| formula | symmetry | system | theory | result | measured |
|---|---|---|---|---|---|
| SnGe2Si3N8 | C2 | -0.8% biaxial strain in the (001) plane | PET-OMat-S (machine-learned potential) | volume 11 Å^3/atom | - |
| MnP-type ZrTe | Pnma | uniaxially strained by +0.5% along [100] | DFT-PBE | computed bandgap 0.0 eV | - |
| tetragonal perovskite ZrSrO3 | - | - | DFT-PBEsol | formation energy from the elements -3.4 eV per atom | ZrSrO3 (Pnma): formation enthalpy -1767.3 kJ/mol (298 K) |
| hawleyite (CdS) | - | - | DFT-PBEsol | conduction-band effective mass 0.11 m0 | CdS (phase not stated): electron mass 0.21 m_e (averaged effective mass) |